Task: estimate the r2SCAN+rVV10 result for BaCdAsF [P4/nmm].
Answer: lightest principal electron mass 0.19 m_e, m*e along the heaviest axis 1.51 m_e, vertical energy gap from the conduction band edge to the next band up 0.40 eV, minimum interband spacing to the next-higher band over near-edge electron states 0.38 eV, splitting between the spin-up and spin-down conduction band minima 0.00 eV and hole effective mass in the lightest direction 0.36 m_e